DFT results

crystal & symmetry & system & functional & result \\
\hline
antiperovskite Ti₃InC & - & substitutional Mg on the In site (Mg_In), 25% Mg substitution & PBEsol & a 4.203 Å; average distance from the dopant site to its 12 nearest neighbors 2.976 Å; relative variation of the volume per atom 0.246 % \\
CdZn₂STe₂ & Cm & - & r2SCAN & a 14.12 Å; b 4.232 Å; c-axis lattice parameter 6.001 Å \\
BiSbSe₂I₂ & Pmn2₁ & - & PBE+D3(BJ) & a 4.153 Å; b 8.634 Å; c-axis lattice parameter 10.48 Å \\
nitratine (sodium nitrate) & - & substitutional Zn on the Na site (Zn_Na), 1 in every 8 substituted & r2SCAN & a 4.985 Å; c-axis lattice parameter 16.28 Å; average distance from the dopant site to its 6 nearest neighbors 2.135 Å; relative variation of the volume per atom -2.982 % \\
FeNi₃B₄ & Pm & - & PBEsol & a 3.906 Å; b 2.964 Å; c-axis lattice parameter 5.660 Å \\
HfZr2N3 & P-6m2 & - & PBEsol & a 3.149 Å; c-axis lattice parameter 16.28 Å \\
InGaS₃ & Cm & substitutional Ti on the Ga site (Ti_Ga), 16.7% Ti substitution & PBE & a 13.03 Å; b 3.879 Å; c-axis lattice parameter 5.607 Å; average distance from the dopant site to its 4 nearest neighbors 2.349 Å; relative variation of the volume per atom 1.220 % \\
tetragonal spinel zinc orthotitanate & - & substitutional Al on the Zn site (Al_Zn) (4-fold site), 1 in every 8 substituted & PBE & a 6.042 Å; c-axis lattice parameter 8.476 Å; average distance from the dopant site to its 4 nearest neighbors 1.828 Å; relative variation of the volume per atom -1.416 % \\